With LDA, we obtain for an ultrathin sheet of HfTaTe4 (space group P2/m) (2-layer stack) a density of states within about 0.2 eV of the Fermi level of 0.525 states/eV per atom. With PBEsol, we obtain for the HfNi2Si2(100) surface (space group I4/mmm) (thickness t = 5.6 Å) a density of states within about 0.2 eV of the Fermi level of 0.749 states/eV per atom. Calculations on the Al(110) surface (thickness t = 9.9 Å) with PBE+D3(BJ) yield a density of states within about 0.2 eV of the Fermi level of 0.522 states/eV per atom. With LDA, we obtain for the (110) surface of In (space group Fm-3m) (9.8 Å film) a density of states within about 0.2 eV of the Fermi level of 0.579 states/eV per atom.